amorphous Ga-Zn oxide (Ga:Zn = 1:5), O atom (bonded to 1 Ga and 3 Zn; 2.82 Å from the defect) at an O vacancy holding two H (charge +2; as one H on metal and a hydroxyl; the missing O was bonded to 2 Ga and 1 Zn; nearest metals Ga at 1.7 Å, Zn at 2.0 Å, Ga at 2.9 Å, Zn at 3.0 Å and Ga at 3.3 Å); r2SCAN (remark: such values missed their lab check; a learned potential made the glass); quadrupole coupling C_Q of ¹⁷O: -3.15 MHz; field-gradient asymmetry η: 0.26
amorphous Ga-Zn oxide (Ga:Zn = 5:1), O atom (bonded to 2 Ga and 1 Zn; 2.61 Å from the defect) at two interstitial H from a split H2 (charge 0; as one H on metal and a hydroxyl; the metals nearest to either H are Ga at 1.6 Å, Ga at 2.4 Å, Ga at 2.5 Å, Zn at 2.8 Å and Ga at 3.0 Å); HSE06 on r2SCAN geometries (remark: such values missed their lab check; a learned potential made the glass); quadrupole coupling C_Q of ¹⁷O: 3.88 MHz
low-density a-InGaZnO4 model with ρ = 4.75 g·cm⁻³, O atom (bonded to 1 In and 2 Ga; 2.80 Å from the defect) at an O vacancy holding two H (charge 0; as two H on metals; the missing O was bonded to 1 In and 3 Zn; nearest metals Zn at 1.8 Å, In at 1.9 Å, Zn at 2.0 Å, Zn at 3.2 Å and Zn at 3.2 Å); LAK on r2SCAN geometries (remark: such values missed their lab check; a learned potential made the glass; includes a lasting rearrangement of the glass); quadrupole coupling C_Q of ¹⁷O: 4.50 MHz
amorphous In-Ga-O with In:Ga = 1:1, O atom (bonded to 2 In and 1 Ga; 3.62 Å from the defect) at an O vacancy holding one H (charge -1; as H on metal; the missing O was bonded to 2 In and 1 Ga; nearest metals Ga at 1.5 Å, In at 1.8 Å, In at 2.3 Å, Ga at 3.0 Å and Ga at 3.3 Å); HSE06 on r2SCAN geometries (remark: such values missed their lab check; a learned potential made the glass; it may ionize in a larger cell; metals trap two of the electrons, and in HSE06 such forms are almost never as stable as charge +1); quadrupole coupling C_Q of ¹⁷O: 4.19 MHz
amorphous Ga-Zn oxide (Ga:Zn = 1:1), O atom (bonded to 1 Ga and 2 Zn; 3.57 Å from the defect) at an O vacancy holding one H (charge +1; as H on metal; the missing O was bonded to 2 Ga and 1 Zn; nearest metals Ga at 1.5 Å, Ga at 2.1 Å, Zn at 2.3 Å, Ga at 3.3 Å and Ga at 3.4 Å); r2SCAN (remark: such values missed their lab check; a learned potential made the glass); quadrupole coupling C_Q of ¹⁷O: 5.27 MHz; field-gradient asymmetry η: 0.09
amorphous multicomponent oxide with In, Ga and Zn cations in a mole ratio of 1:3:6, O atom (bonded to 1 In, 1 Ga and 2 Zn; 3.32 Å from the defect) at an O vacancy holding two H (charge 0; as two H on metals; the missing O was bonded to 4 Zn; nearest metals Zn at 1.8 Å, Zn at 2.1 Å, Zn at 2.4 Å, Zn at 2.8 Å and Ga at 3.4 Å); HSE06 on r2SCAN geometries (remark: such values missed their lab check; a learned potential made the glass); quadrupole coupling C_Q of ¹⁷O: -3.56 MHz
amorphous In-Ga-O with In:Ga = 1:2, O atom (bonded to 1 In and 2 Ga; 2.53 Å from the defect) at an O vacancy (charge +2; the missing O was bonded to 1 In and 2 Ga; nearest metals Ga at 2.0 Å, Ga at 2.3 Å, In at 2.5 Å, Ga at 2.9 Å and Ga at 3.1 Å); LAK on r2SCAN geometries (remark: such values missed their lab check; a learned potential made the glass); quadrupole coupling C_Q of ¹⁷O: 4.08 MHz
amorphous Ga-Zn-O with Ga:Zn = 1:2, O atom (bonded to 3 Ga; 3.29 Å from the defect) at interstitial H (charge +1; as a hydroxyl; nearest metals Zn at 2.4 Å, Zn at 2.4 Å, Zn at 2.4 Å, Ga at 2.6 Å and Zn at 2.8 Å); r2SCAN (remark: such values missed their lab check; a learned potential made the glass; includes a lasting rearrangement of the glass); quadrupole coupling C_Q of ¹⁷O: 6.07 MHz; field-gradient asymmetry η: 0.43
amorphous multicomponent oxide with In, Ga and Zn cations in a mole ratio of 3:2:1, O atom (bonded to 1 In, 2 Ga and 1 Zn at 1.86 to 2.22 Å), defect-free, quenched sample 4; r2SCAN with semicore states (remark: such values missed their lab check; a learned potential made the glass); quadrupole coupling C_Q of ¹⁷O: 2.54 MHz
amorphous In-Zn-O with In:Zn = 5:1, O atom (bonded to 4 In; 3.56 Å from the defect) at an O vacancy holding one H (charge +1; as H on metal; the missing O was bonded to 3 In and 1 Zn; nearest metals In at 1.8 Å, In at 2.0 Å, Zn at 2.2 Å, In at 2.4 Å and In at 3.4 Å); r2SCAN (remark: such values missed their lab check; a learned potential made the glass; includes a lasting rearrangement of the glass); quadrupole coupling C_Q of ¹⁷O: -1.19 MHz; field-gradient asymmetry η: 0.25
amorphous In-Ga-O with In:Ga = 3:1, O atom (bonded to 3 In; 3.94 Å from the defect) at interstitial H (charge +1; as a hydroxyl; nearest metals Ga at 2.5 Å, In at 2.6 Å, In at 2.9 Å, In at 3.0 Å and In at 3.1 Å); HSE06 on r2SCAN geometries (remark: such values missed their lab check; a learned potential made the glass); quadrupole coupling C_Q of ¹⁷O: 5.08 MHz
amorphous multicomponent oxide with In, Ga and Zn cations in a mole ratio of 1:1:2, O atom (bonded to 2 In and 1 Ga; to 1 In, 1 Ga and 1 Zn without the defect; 3.98 Å from the defect) at an O vacancy (charge +2; the missing O was bonded to 2 In and 2 Zn; nearest metals Zn at 2.3 Å, In at 2.3 Å, In at 2.4 Å, Zn at 2.9 Å and Zn at 3.2 Å); LAK on r2SCAN geometries (remark: such values missed their lab check; a learned potential made the glass; includes a lasting rearrangement of the glass; the sign means little, as η is near 1); quadrupole coupling C_Q of ¹⁷O: -3.94 MHz